Calculations on randomly placed Co vacancies in Co2Si [Pnma] (6.2 per 100 lattice sites, or 9% of the Co sites, begun with parallel moments) with GGA-PBEsol (remark: any ferromagnetism of this host is weak, and may not be real) yield a density of states at the Fermi level of 0.88 states/(eV atom).